First-principles data

CdI2-type iridium ditelluride by anisotropic Eliashberg theory in r²SCAN => superconducting temperature by anisotropic Eliashberg theory in r2SCAN 5.3 K
Mo2BC (Cmcm) by anisotropic Eliashberg theory in r²SCAN => superconducting temperature by anisotropic Eliashberg theory in r2SCAN 13.6 K; vs experiment: superconducting temperature = 5.4 K
Hf2TcAl (P4/mmm) by anisotropic Eliashberg theory in r²SCAN => superconducting temperature by anisotropic Eliashberg theory in r2SCAN 0.0 K
Sc3Zr5N8 (R-3m) by anisotropic Eliashberg theory in r²SCAN => superconducting temperature by anisotropic Eliashberg theory in r2SCAN 6.7 K
Zr5Al (Cmmm) by anisotropic Eliashberg theory in r²SCAN => superconducting temperature by anisotropic Eliashberg theory in r2SCAN 10.5 K
Zr3GeN (Cmcm) by anisotropic Eliashberg theory in r²SCAN => superconducting temperature by anisotropic Eliashberg theory in r2SCAN 0.2 K
ZrRhCu (Pnma) by anisotropic Eliashberg theory in r²SCAN => superconducting temperature by anisotropic Eliashberg theory in r2SCAN 0.5 K
ThPtAl (P-62m) by anisotropic Eliashberg theory in r²SCAN => superconducting temperature by anisotropic Eliashberg theory in r2SCAN 0.0 K